Computed values

1. CCHCHCHC adsorbed on the Al/Ir-terminated (110) surface of IrAl precovered with Al at 15.6 nm⁻², surface cell area 1.02 nm²: optB88-vdW//rev-vdW-DF2 (remark: the same calculation in rev-vdW-DF2 missed its lab check on clean surfaces) formation energy with CH<sub>4</sub>(g) and H<sub>2</sub>(g) as reference states 5.70 eV, change in E<sub>ads</sub> with respect to the pristine surface (positive = less strongly bound) -0.06 eV
2. amorphous-phase ZnSnO<sub>3</sub>, reaction Sn-O + H2O → Sn-OH + H-O of one molecule with one Sn-O bond, at one 2.02 Å bond picked for a low transition state, with the attacked Sn bonded to 5 O, and the leaving O to 1 Zn and 2 Sn at angles of 117° and 141° to the bond, at the transition state: r²SCAN+rVV10 (remark: a learned potential made the glass; other bonds change too) q<sub>Bader</sub>(attacked Sn) 2.52 e, partial charge (Bader) on the leaving O -1.30 e, partial charge (Bader) on the molecule's O -1.30 e, Bader charge of the transferred hydrogen 0.64 e
3. amorphous In-Ga-O with In:Ga = 2:1, O atom (neighbours In at 2.07 Å (which has 5 O), In at 2.07 Å (5 O), In at 2.09 Å (6 O)), melt-quench model no. 6, without defects, 1 eV smearing, energy calibration from the experimental ZnO peak position: LAK with a full core hole on r²SCAN geometries (remark: not checked against measurements; a learned potential made the glass) absolute height of the 1st of 4 peaks in the oxygen K-edge absorption spectrum 0.97 Mb, maximum cross-section σ<sub>max</sub> of O K-edge absorption peak 2 of 4 0.82 Mb, oxygen K-edge X-ray absorption cross section at peak 3 of 4 0.40 Mb, photoabsorption cross-section σ at O K-edge peak 4 of 4 0.40 Mb
4. 3C-SiC in F-43m, Cl on C's site, charge +2, 1 unpaired electron, no free-carrier scattering, 1e20 defects/cm³, 300 K, relaxation-time approximation: r²SCAN + T-matrix and Boltzmann transport (remark: this method missed its lab check on dopants that give free carriers; the defect's scattering is probably a little low; leaves out scattering by the defect's spin or reorientation; may not be converged in the phonon mesh) phonon frequency at 50% cumulative lattice thermal conductivity 2.1 THz, phonon mean free path ℓ at which the normalised accumulated κ is 50% 2600 nm
5. monoclinic hafnium(IV) oxide in P2<sub>1</sub>/c, complex formed by the hydrogen interstitial and a substitutional lanthanum impurity at the hafnium site, charge 0, atom: O with 2 Hf at 1.98 to 2.10 Å and 1 La at 2.24 Å, 2.2 Å from the defect: HSE06 ΔSCF on r²SCAN geometries (remark: such values missed their lab check) oxygen 1s core-electron binding energy minus its value at the same site in the defect-free lattice -0.38 eV, O 1s XPS chemical shift vs. the mean of all oxygen sites in the defect-free crystal -0.64 eV
6. V_O defect in the vicinity of the interface between a-Al<sub>2</sub>O<sub>3</sub> and the (11-20) surface of ZnO, 2.1 Å into the amorphous Al2O3 from interface 1, total charge +2, reaction: H in the O vacancy + H on a nearby anion → the vacancy + H2: r²SCAN (remark: one path at one site in one model; only one step of a longer route, starting from an intermediate; the reactants have a lower arrangement; only H's modes are counted; not checked against measurements) forward-barrier shift from zero-point motion with hydrogen -0.132 eV, zero-point energy correction to the forward activation energy, with deuterium -0.093 eV, zero-point energy correction to the reverse barrier for hydrogen -0.061 eV, zero-point energy correction to the reverse barrier for deuterium -0.043 eV, reaction ZPE change, products minus reactants, with ¹H -0.071 eV, ZPE correction to the reaction energy (D) -0.050 eV
7. amorphous Ga-Zn-O with Ga:Zn = 1:1, Ga atom (bonded to 4 O at 1.81 to 1.87 Å) (the highest in coupling of 3 such), quenched, defect-free, sample ID 8: r²SCAN (remark: such values missed their lab check; a learned potential made the glass) ⁷¹Ga quadrupole coupling constant (C_Q) 14.8 MHz, electric field gradient asymmetry parameter 0.57
8. bare Pd(111), Ru atom (bonded to 7 C, and to 3 Pd of the surface) of intact adsorbed Ru(EtCp)2, coverage 0.95 per nm²: RPBE ΔSCF on r²SCAN+rVV10 geometries (remark: not checked against measurements; partly dissociated, with a bond stretched by over 18%; less sure for a transition metal in a compound) core-level Ru 3d5/2 binding-energy shift (relative to Ru bonded to 10 C in gaseous Ru(EtCp)2, after adding the adsorbate-free surface's work function) -0.50 eV
9. Au (gold) in Fm-3m, freestanding 0.71-nm-thick (111)-oriented thin film, 3-atomic-layer slab, ordered H adsorption on the top side at a coverage of 6.8 × 10¹⁴ atoms/cm²: PBEsol on rescaled r²SCAN geometries (remark: this method missed its lab check on elements' work functions) (Φ<sub>top</sub> + Φ<sub>bottom</sub>)/2 5.19 eV
10. dissociation of adsorbed H<sub>2</sub> into 2 adsorbed H on Al/Sc-terminated Al<sub>3</sub>Sc(111) precovered with N(CH<sub>3</sub>)<sub>2</sub> at 4.3 per nm², surface cell area 1.16 nm²: harmonic transition-state theory on rev-vdW-DF2 (remark: this method missed its lab check on clean surfaces' barriers) log10 of the forward rate constant in s⁻¹ at 200 °C 8.0, log10 of the forward rate constant in s⁻¹ at 300 °C 8.7, log10 of the forward rate constant in s⁻¹ at 400 °C 9.3, log10 of the backward rate constant in site⁻¹ s⁻¹ at 300 °C and unit coverages 6.5, log10 γ (reaction probability per gas-phase collision with the surface, no blocking by the layer, 300 °C) -3.3
11. F replacing N near the interface of Si<sub>3</sub>N<sub>4</sub> on the polar GaN surfaces, distance from interface 1 1.2 Å, within GaN, (0001) Ga-face in contact with Si<sub>3</sub>N<sub>4</sub>: TASK (remark: one site in one model; shallow levels aren't counted) most stable defect charge state with the Fermi energy at the valence-band maximum of GaN 2 e, charge state with the lowest formation energy for E<sub>F</sub> at the CBM of GaN 0.00 e
12. amorphous In-Zn oxide (In:Zn = 1:5), In atom (bonded to 5 O; 2.84 Å from the defect) at an O vacancy holding one H (charge +1; as H on metal; the missing O was bonded to 2 In and 2 Zn; nearest metals Zn at 2.0 Å, In at 2.2 Å, Zn at 2.3 Å, In at 2.4 Å and In at 2.8 Å): HSE06 on r²SCAN geometries (remark: such values missed their lab check, which had only other elements; a learned potential made the glass) ¹¹⁵In quadrupole coupling C_Q (eQV_zz/h) 315 MHz
13. dried amorphous SiO2, with strained, exposed Si and 1.4 free OH per nm², reaction O-H* + WF6 → O-WF5* + HF (first ligand exchange), 1.45 nm² cell: r²SCAN+rVV10 (remark: not checked against measurements; one patch of a glass that a learned potential made) reaction energy with reactants and products at infinite separation -0.25 eV, energy change on going from infinitely separated reactants to surface-bound products, before any desorb -0.79 eV, desorption energy of the gas-phase product 0.54 eV
14. Si<sub>2</sub>H<sub>6</sub> at Si-terminated MoSi<sub>2</sub>(112) (tetragonal polymorph) precovered by 1.8 C<sub>6</sub>H<sub>6</sub> per nm², surface cell area 1.65 nm²: optB88-vdW//rev-vdW-DF2 (remark: the same calculation in rev-vdW-DF2 missed its lab check on clean surfaces; the clean surface's cell may differ in width) change in E<sub>ads</sub> with respect to the pristine surface (positive = less strongly bound) -0.16 eV
15. AlN (aluminium nitride), complex formed by a substitutional magnesium impurity at the aluminum site and a substitutional hafnium impurity at the aluminum site, charge -1, spin 1/2, about Cs symmetry, nucleus: Al with 4 N at 1.89 to 1.93 Å, 2.98 Å from the atom with the most spin, mean of 2 alike: PBEsol on HSE06 geometries ²⁷Al nuclear quadrupole coupling constant (NQCC) -1.48 MHz, net unpaired spin inside the atomic Voronoi polyhedron 0.104 electrons
16. the third intermediate in the aqueous cleavage of the Y-O bond of YF2(H2O)-OY(OH)2(H2O) (a cluster model of Y2O3) by H2O2 (keeping its O-O bond), 3 further explicit waters, etchant at 1 mol/L, a path on which the metal first binds the new group; at this point: with the bond whole and a new group other than water on the metal: B3LYP-D4/C-PCM Y–O_LG distance (LG: leaving group) 2.322 Å
17. the third intermediate in the aqueous cleavage of the Si-N bond of Si(NHSiH3)2(NH2)-NHSiH3 (a cluster model of silicon nitride) by HF, 3 further explicit waters, etchant at 1 mol/L, associative path; at this point: adduct: ωB97M-V/SMD//B3LYP-D4 Wiberg index of the scissile Si–N bond to the leaving group 0.72, central Si atomic charge (IAO) 1.74 e, IAO atomic charge on the departing N atom -1.16 e, Si–F Wiberg index for the newly created bond 0.46
18. P42/nmc tetragonal HfO<sub>2</sub>, Sc on 6.25% of cation sites, compensating O vacancies on 1.56% of O sites, in-plane cell vectors of the polar phase's (111) plane scaled by +2% biaxial strain, own orientation of lowest energy, one special quasi-random Hf<sub>30</sub>Sc<sub>2</sub>O<sub>63</sub> cell: r²SCAN+rVV10 (remark: the tetragonal cell is distorted, and is tetragonal only on average) CN_eff(Sc) 5.7
19. clean InN(0001)-2×2 with In adatoms, neutral As atom on N's site, 1.30 nm² cell: HSE06-D3(BJ)//r²SCAN+rVV10 (remark: r2SCAN+rVV10 missed its lab check; includes a rearrangement of the surface) energy change on moving the atom from the sixth to the fourth layer -0.23 eV
20. In-Ga-Zn oxide (amorphous, 2:3:1 metal atomic ratio), O atom (bonded to 2 In and 2 Ga; to 1 In and 2 Ga without the defect; 3.37 Å from the defect) at an O vacancy (charge +2; the missing O was bonded to 1 In and 2 Ga; nearest metals Ga at 1.9 Å, In at 2.0 Å, Ga at 2.2 Å, In at 2.9 Å and Ga at 3.6 Å): LAK on r²SCAN geometries (remark: such values missed their lab check; a learned potential made the glass; includes a lasting rearrangement of the glass) NQCC C_Q for ¹⁷O -2.56 MHz
21. clean Ir(111) surface, band of the rock of CH3 bonded to N (the highest in wavenumber of 3 such; one mode per cell) at the reacting site before the step NMe2* + H* → HNMe2 (earlier: HNMe2 dissociates at a bond to H), cell area 1.0 nm²: GGA-PBEsol (remark: such values missed their lab check in r2SCAN+rVV10) ν̃_harm 1145 cm^-1
22. metathesis reaction TaHF<sub>4</sub> + BH<sub>3</sub> → TaH<sub>2</sub>F<sub>3</sub> + BH<sub>2</sub>F in the gas phase: ωB97X-D3(BJ) change in entropy from reactants to products at 298 K and 1 bar 14.2 J/(mol K), ΣZPE(products) − ΣZPE(reactants) 3.7 kJ/mol
23. hydrolytic Si–N scission by the acid H<sub>3</sub>O⁺(aq) in a Si(NH<sub>2</sub>)<sub>3</sub>-NH<sub>2</sub> cluster representing silicon nitride, 1 M etchant, no further explicit water, associative path: r²SCAN-D4/SMD//B3LYP-D4 (remark: this method missed its lab check; with so few waters the barrier may be far off; ωB97M-V's Si-N barriers are far below those from measured etch rates) Gibbs energy of activation at 25 °C taken as the largest increase from the reactants or any preceding minimum 53.8 kJ/mol, common logarithm of the transition-state theory (TST) rate per bond per second in 1 molar etchant at 25 °C 3.4
24. lone Pb adatom on an octahedrally coordinated (1T) PtSe<sub>2</sub> monolayer: r²SCAN+rVV10 (remark: this method missed its lab check on metal adatoms; may depend on the cell and k-mesh) E<sub>ads</sub> (vs. isolated atom, negative = bound) -1.559 eV
25. the reaction CC(O)CC(CF3)O* → CCCC(CF3)O* + O* on Al/Cu-terminated θ-CuAl2(101): optB88-vdW//rev-vdW-DF2 (remark: the same calculation in rev-vdW-DF2 missed its lab check; the surface itself rearranges) activation energy from the adsorbed reactant 0.96 eV
26. F at a subsurface interstitial site of Ru(10-10), 1.4 F/nm², most stable site at depth ≤ 2.15 Å: r²SCAN+rVV10 on rescaled rev-vdW-DF2 geometries (remark: the same calculation in rev-vdW-DF2 missed its lab check on pure metals; a host atom moved far off its site) F absorption energy relative to gas-phase HF − ½ H<sub>2</sub> (negative = exothermic) 4.25 eV, energy relative to adsorbed F 5.06 eV
27. Si(110), with one F on each top Si atom, etch step (*Si)(*SiF)2SiF + Cl2(g) → (*Si)(*SiF)SiClF + *SiClF (Cl2 breaking the Si-Si chain bond), 1.25 nm² cell: rev-vdW-DF2//r²SCAN+rVV10 (remark: not checked against measurements) ΔE<sub>ads</sub> prior to reaction (< 0 when bound) -0.23 eV, energy change on forming the product from the separated reactants -1.41 eV
28. Zr_S in free-standing monolayer 2H-MoS<sub>2</sub>: r²SCAN+rVV10 with spin–orbit coupling (remark: such values missed their lab check) (+1/0) thermodynamic transition level above the valence band edge 0.11 eV, (+1/0) thermodynamic transition level below the conduction band edge 1.62 eV, vacuum-aligned ε(+1/0) -6.01 eV
29. GeH(GeH<sub>3</sub>)(OH)-GeH<sub>3</sub> as a germanium cluster model, Ge-Ge bond oxidized by CH3CO3H(aq) with HF(aq), 3 more explicit waters, c(etchant) = 1 mol/L, etchant preassembled, oxidation in multiple steps: LC-ωPBE-D3(BJ)/SMD//B3LYP-D4 (remark: this method missed its lab check; B3LYP-D4 and ωB97M-V disagree, so the saddle may be misplaced; ωB97M-V's barriers for Ge and SiGe are far above those from measured etch rates) Gibbs energy of activation at 25 °C taken as the largest increase from the reactants or any preceding minimum 133.6 kJ/mol, common logarithm of the transition-state theory (TST) rate per bond per second with 1 molar pre-associated etchant at 25 °C -10.6
30. the reaction Cu(Me-amd)* + H* → Cu* + HMe-amd* on Al/Cu-terminated η2-CuAl(001) (axes b < c < a), HMe-amd: N,N'-dimethylacetamidine, Me-amd: N,N'-dimethylacetamidinate: harmonic transition-state theory on optB88-vdW//rev-vdW-DF2 (remark: the same calculation in rev-vdW-DF2 missed its lab check on barriers; the saddle is only one stage's, and another may be higher; DFT didn't follow the whole path) log10 of the forward rate coefficient in s⁻¹ per surface site at 200 °C, for unit coverages of the reactants -4.0, log10 of the forward rate coefficient in s⁻¹ per surface site at 300 °C, for unit coverages of the reactants -1.2, log10 of the forward rate coefficient in s⁻¹ per surface site at 400 °C, for unit coverages of the reactants 0.8, log10 of the backward rate constant in site⁻¹ s⁻¹ at 300 °C and unit coverages 1.2
31. thermal ALD of Cu on Cu(111) with an Cu(hfac)(cod) half-cycle followed by an Al(CH<sub>3</sub>)<sub>3</sub> half-cycle, doses: 10 Pa for 2 s then 100 Pa for 10 s, with 5 s purges, cod: 1,5-cyclooctadiene, hfac: hexafluoroacetylacetonate: a mean-field microkinetic model on rev-vdW-DF2 (worse than guessing on published processes) (remark: this model missed its lab check; the precursor already loosens a ligand as it lands; the model has no sink for the precursor's carbon, so any that stays limits growth; no growth of Cu; that may be false, as this functional puts deposition too far uphill) net GPC (Cu, 100 °C) 0.026 atoms/nm²
32. elementary step Si<sub>3</sub>H<sub>8</sub>* → SiH<sub>3</sub>SiH<sub>2</sub>* + SiH<sub>3</sub>* over Ni/Si-terminated NiSi(111) at an iPr-dad precoverage of 0.6 per nm², 1.54 nm² cell, iPr-dad: 1,4-diisopropyl-1,4-diazabutadiene: harmonic transition-state theory on rev-vdW-DF2 (remark: this method missed its lab check on clean surfaces' barriers; a lower path, on which other bonds change too, may exist) log10 of the backward rate constant in site⁻¹ s⁻¹ at 300 °C and unit coverages -5.2, log10 γ (reaction probability per gas-phase collision with the surface, no blocking by the layer, 300 °C) -3.8